DFT results

1. Sc₆Sn₂O in #225, (111) surface, 20.5 Å thick: DFT (LDA) density of states within about 0.2 eV of the Fermi level 1.293 states/eV per atom
2. V₃Cr₂Ru in #123, (110) surface, 6.2 Å thick: DFT (PBEsol) density of states within about 0.2 eV of the Fermi level 1.341 states/eV per atom